DFT results

compound & space group & theory & result \\
\hline
AsS & Pbcn & r2SCAN+D4 & exfoliation energy normalised by in-plane area 23.9 meV/Å²; isolated-layer ionization energy IE (work function if metallic) 5.231 eV; net magnetic moment per unit area of a freestanding monolayer 0 μB per nm²; calculated monolayer E$_{g}$,dir − E$_{g}$ 0.00 eV; calculated bulk-to-monolayer band-gap widening 0.89 eV \\
Ir$_{2}$VSn & I4/mmm & r²SCAN & G 99 GPa; Young's modulus E 260 GPa \\